Calculated properties

crystal	symmetry	system	functional	calculated band-gap energy [eV]	lab value
orthorhombic BeCd2O3	Imm2, No. 44	-	HISS	2.7	-
cinnabar-type HgSe	P3221, No. 154	+1.5% (11-20) biaxial strain	r2SCAN+D3(BJ)	1.2	unstrained HgSe (F-43m): band gap 0.0 eV (zero-gap material)
cubic BiYF6	Fm-3m, No. 225	-	DD-RSH-CAM	10.1	-
orthorhombic RbBeCl3	Cmc21, No. 36	-	DFT-HSE06	6.7	-
hexagonal MgTiAu2Si2	P-6m2, No. 187	-	r2SCAN+D3(BJ)-ATM	0.0	-
hexagonal YPd2Al	P63/mmc, No. 194	shear strain of +1.12% between the [11-20] and [1-100] directions	DFT-HSE06	0.0	-
monoclinic Al2Ir	C2/m, No. 12	-	DFT-HSE06	0.0	-
cubic BiSe	Fm-3m, No. 225	-	r2SCAN+SOC	0.0	-
orthorhombic BaAg2SiS4	I222, No. 23	fixed BaAg2SiSe4 cell	DFT-HSE06	1.9	unstrained BaAg2SiS4 (tetragonal, I-42m): band gap 2.2 eV
orthorhombic Ti6CuRu2Zn3	Cmmm, No. 65	-	HSEsol	0.0	-
orthorhombic K2ScRuO6	Amm2, No. 38	-	DFT-HSE06	0.0	-
monoclinic ordered PbSi0.5Ge1.5	Cm, No. 8	-	DFT-HSE06	0.0	-
MgHg2Zn2O5	R3m	-	DFT-HSE06	0.7	-
LaPd2Si	R-3m	-	HISS	0.0	-
NaLi2As	Fm-3m	-	DFT-PBEsol	1.1	-
hexagonal YSH	P63/mmc, No. 194	+1% (11-20) biaxial strain	SCAN0	3.9	-
tetragonal Ti3WIn2	P4/mmm, No. 123	-	HISS	0.0	-
In2Ga5As6Sb	R3m	-	DFT-HSE06	0.3	-
Ba2IrNiO6	Fm-3m	+3% biaxial strain in the (001) plane, other dimensions held	DFT-HSE06	1.7	-
rhombohedral Pt2NiAl3	R3m, No. 160	-	DFT-PBEsol	0.0	-
monoclinic ordered In0.2Al0.8Sb	Cm, No. 8	fixed GaAl4Sb5 cell	OFR2	1.2	-
monoclinic InGa2Te2Se	Cm, No. 8	+3% (001) biaxial strain	r2SCAN+rVV10	1.1	-
orthorhombic Ag2SnSeTe2	Cmc21, No. 36	-	DFT-HSE06	0.5	-
HfSnPtSe6	R3	-1.2% biaxial strain in the (0001) plane	DFT (LDA)	0.7	-
trigonal Fe2CoIr6	P-31m, No. 162	+3% (0001) biaxial strain	PBEsol+DMFT	0.0	-
orthorhombic AgBiSF2	Cmcm, No. 63	-	evGW@r2SCAN	4.2	-
monoclinic LaAlSeS	Pm, No. 6	-0.8% (001) biaxial strain	DFT-HSE06	0.7	-
orthorhombic AgInGa2	Pmm2, No. 25	fixed AgInSn2 cell	DFT-r2SCAN	0.0	-
ScHgZnAl	F-43m	on the lattice of ScAgZnAl	PBEsol+SOC	0.0	-
triclinic CdSnGePAs	P1, No. 1	-	DFT (LDA)	0.0	-
trigonal Zn2LaAs2	P-3m1, No. 164	-	HSE12	0.0	-
Pt2CuIn	Pmmm	-	LDA (VWN)	0.0	-